Compound & System & Method & Remark & Result \\
\hline
bare TiN(100) & reaction RuO4 → RuO3* + O* at a full inhibitor layer of HCOOH (bound by HCOOH → CHO2* + ½ H2; 5.6 per nm²), less one molecule per cell,, 1.78 nm² cell, gas at 10 Pa & transition-state theory on rev-vdW-DF2//r²SCAN+rVV10 & not checked against measurements; with estimated vibrations & Arrhenius parameter E$_a$ for the rate constant from the adsorbed state at 250 °C 0.59 eV; log10 of the surface reaction rate constant relative to the adsorbed state, k in s⁻¹, T = 250 °C 7.5; common logarithm of the rate coefficient for the reverse process (per second) at 250 °C 11.5; log10 of the forward turnover frequency in s⁻¹ at 250 °C, neglecting the reverse reaction 4.3 \\
ZrCl$_4$ on mono-Cl-terminated Ge(100)-(2×1), both dimer atoms carrying one Cl each & 0.78 intact molecules per nm² & ωB97M-V//r²SCAN+rVV10 & not checked against measurements & electronic adsorption energy ΔE$_{ads}$, exothermic negative -0.61 eV \\
HCHO* decomposition to CH$_2$* + O* over Ru(0001) in the presence of coadsorbed ethylcyclopentadienyl (EtCp) at 1.9 nm⁻² & simulation cell of 1.59 nm² in the surface plane & r²SCAN+rVV10//rev-vdW-DF2 & the same calculation in rev-vdW-DF2 missed its lab check on clean surfaces' barriers & activation barrier relative to the adsorbed reactant 0.93 eV; reverse barrier referenced to the products adsorbed separately 2.15 eV \\
hydrogenated amorphous silicon carbonitride (a-SiCN:H, 39 at.% H, Si$_{36}$N$_{22}$C$_{28}$H$_{54}$ cell) & reaction Si-C + H2 → Si-H + H-C of one molecule with one Si-C bond, one site chosen for a low-lying product: 1.89 Å bond, attacked Si with 1 H, 1 N and 2 C neighbors, leaving C with 1 H and 3 Si neighbors, angles to the bond 90°, 110° and 146° & rev-vdW-DF2 on r²SCAN+rVV10 geometries & the same calculation in r2SCAN+rVV10 missed its lab check on reaction energies; the glass is a bond-switching model & reaction energy relative to the gas-phase molecule and the pristine glass (negative = exothermic) -1.02 eV \\
gas-phase dissociation WF5(SMe)⁺ → WF5⁺ + SMe & - & ωB97M-V//ωB97X-D3(BJ) & not checked against measurements & dissociation energy at 0 K 1.94 eV \\
reaction TaCl(NH$_2$)(g) + e⁻ → Ta(NH$_2$)⁺(g) + Cl(g) + 2e⁻ & - & PBE0-D3(BJ)//ωB97X-D3(BJ) & not checked against measurements; a ground state's spin is unsure & thermochemical reaction threshold ΔE(0 K) 11.76 eV \\
a-In–Ga–Zn–O with cation ratio In:Ga:Zn = 1:3:2 & O atom (bonded to 3 Ga and 1 Zn at 1.85 to 2.12 Å), defect-free quenched configuration #3 & LAK on r²SCAN geometries & such values missed their lab check; a learned potential made the glass & oxygen-17 quadrupolar coupling C_Q 2.58 MHz \\
ferroelectric orthorhombic ZrO$_2$ & Mg in an interstitial position & r²SCAN with HSE06 band edges + a polaron self-interaction correction & the carriers may be the host's own; a lower state may be missing; a charge may not be stable; such peaks were too low in GaN & free-to-bound emission peak (radiative hole capture, initial q = +1) 3.47 eV \\
Si-C cleavage by OH⁻(aq) in Si(OH)$_3$-CH$_2$SiH$_3$ (cluster model for SiC or SiCO) & 2 extra explicit H2O, [etchant] = 1 M, associative pathway & ωB97M-V/SMD//B3LYP-D4 & this method missed its lab check & electronic energy ΔE of the prereaction complex referenced to the free reactants -81.7 kJ mol⁻¹; electronic energy of the first transition state (Si-O bond formation) relative to the separated reactants -29.6 kJ mol⁻¹; electronic energy of the intermediate (IM, adduct) relative to the separated-reactant asymptote -57.0 kJ mol⁻¹; ΔE(TS2, Si–C cleavage + H transfer) vs. separated reactants 17.1 kJ mol⁻¹; electronic energy of the post-reaction complex with respect to the separated reactants -153.9 kJ mol⁻¹ \\
the gas-phase ion-pair formation e⁻ + InO(OH) → InO⁺ (as loosely held pieces) + OH⁻ + e⁻ & - & B2GP-PLYP-D3(BJ)//ωB97X-D3(BJ) & not checked against measurements & thermochemical reaction threshold ΔE(0 K) 10.16 eV \\
dehydrated amorphous SiO$_2$ with strained, exposed Si sites and 1.4 free OH/nm² & surface Si atom (bonded to 3 O, and to F of the adsorbate; 0.9 Å below the adsorbate-free surface's top heavy atom) beside reacted NF3 (split into FNO (with O from the slab, with no bond to the surface) and 2 × F (on Si)), adsorbed at a surface density of 0.69 × 10¹⁴ per cm² & r²SCAN+rVV10 & one small patch, and a learned potential made the glass; the surface is metastable, as it has a lower form; other products may be lower & smallest bond length d(Si–O) 1.62 Å; largest bond length d(Si–O) 1.64 Å; substrate–adsorbate bond distance d(Si–F) 1.57 Å \\
aqueous cleavage of the Si-Si bond of Si(OH)-Si under the dimer of a nine-atom cage cut from Si(100) and capped with H (a cluster model of silicon) by F⁻ & 3 extra explicit H2O, [etchant] = 1 M, associative pathway & PBE0-D3(BJ)/SMD//B3LYP-D4 & this method missed its lab check; the change with temperature is unreliable & lg(k/s⁻¹) per bond from Eyring theory at 80 °C and c(etchant) = 1 mol/L 2.8 \\
organosilica glass (SiCOH) with Si:CH3 = 3:2 (model composition Si$_{27}$C$_{18}$O$_{45}$H$_{54}$) & one N2 molecule, lowest-energy solute site in one amorphous cell, centred 2.72 Å from the nearest atom of the solute-free host, minimum solute–host separation r(N–H) = 2.64 Å & r²SCAN on r²SCAN+rVV10 geometries & not checked against measurements; the glass is a bond-switching model & incorporation energy relative to the isolated gas species (negative if bound) -0.02 eV \\
CH$_3$NCHC(CH$_2$)O/δ-Ni$_2$Si(100) (Ni-terminated, axes b < a < c) & - & RPBE//rev-vdW-DF2 & the same calculation in rev-vdW-DF2 missed its lab check & formation energy relative to CH$_4$(g), H$_2$O(g), NH$_3$(g) and H$_2$(g) 5.91 eV \\
reaction 1/2 [RhCl(CO)2]2(g) + 1/10 Si2H6(g) → Rh(s) + 1/5 SiCl2(g) + 2 CO(g) + 3/5 HCl(g) & - & optB88-vdW//rev-vdW-DF2 & this method missed its lab check, putting depositions too far uphill & reaction energy from total electronic energies 1.56 eV; Δ$_r$G at 200 °C, p$_i$ = 1 bar for every gas -0.04 eV; Δ$_r$G at 300 °C, p$_i$ = 1 bar for every gas -0.34 eV; Δ$_r$G at 400 °C, p$_i$ = 1 bar for every gas -0.64 eV \\
CH3CH2I adsorbed on Pt(111) & - & r²SCAN+rVV10//rev-vdW-DF2 & the same calculation in rev-vdW-DF2 missed its lab check & adsorbate binding energy (negative = attractive) -1.47 eV; formation energy (gas-phase references: CH$_4$, HI, H$_2$) -0.09 eV \\
bare Mo(110) & full inhibitor layer of acetylacetone (enol) (bound by Hacac → C5H7O2* + ½ H2), 1.54 nm² cell, 3.3 molecules per nm² & optB88-vdW//r²SCAN+rVV10 & r2SCAN+rVV10 missed its lab check on layers' densities and losses; this form may be reached only by further steps & layer-averaged reaction energy per molecule -2.55 eV; reaction energy for returning the most weakly bound molecule to the layer -1.49 eV \\
gaseous BMe(NH3) & name: ammine(methyl)boron & B2GP-PLYP-D3(BJ)//ωB97X-D3(BJ) & not checked against measurements & vertical ionization potential 6.16 eV; adiabatic ionisation energy 5.70 eV \\
gas-phase reaction Ga(acac)3 + H2O → Ga(OH)(acac)2 + Hacac & acac: acetylacetonato & PBE0-D3(BJ) & not checked against measurements & enthalpy change of the reaction at 298 K 54.0 kJ mol⁻¹; reaction entropy at 298 K and 1 bar 65 J/(mol K) \\
aqueous cleavage of the Ge-S bond of Ge(OH)3-SGeH3 (a cluster model of sulfur-passivated germanium) by acid hydrolysis with H3O⁺ & 3 extra explicit H2O, [etchant] = 1 M, associative pathway & ωB97M-V/C-PCM//B3LYP-D4 & this method missed its lab check; the change with temperature is unreliable; probably too high, as the hydronium must stay beside the bond & lg(k/s⁻¹) per bond from Eyring theory at 80 °C and c(etchant) = 1 mol/L -4.3; lg(k/s⁻¹) per bond from Eyring theory at 160 °C and c(etchant) = 1 mol/L -3.2 \\
Ir & vacancy-Cr pair (V$_\text{Ir}$–Cr$_\text{Ir}$), at the lowest point of the migration energy curve & r²SCAN & - & on-site magnetic moment of the solute 2.2 μ_B; change in total magnetic moment due to the defect 0.8 μ_B \\
gas-phase reaction RhCl(CO)2 → Rh(CO)2 + Cl & - & a collision-limit estimate on ωB97M-V//PBE0-D3(BJ) with Lindemann falloff & not checked against measurements & upper bound on the rate constant as log10(k/s⁻¹), 300 °C, 100 Pa N$_2$ -15.9 \\
gaseous SbOBr3 & name: tribromooxoantimony & ωB97X-D3(BJ) & - & r(Sb-O) 1.786 Å; distance from central Sb to ligand Br 2.426 Å; bond angle ∠(Br–Sb–Br) 102 °; Br–Sb–O interatomic angle 116 ° \\
sphalerite-structure GaN:(Ca,Zr) with 12.5 at.% Ca and 12.5 at.% Zr relative to all cations & stress-free, Ga$_{36}$Ca$_6$Zr$_6$N$_{48}$ SQS supercell, one configuration & LDA & not checked against measurements & a lattice parameter 4.602 Å \\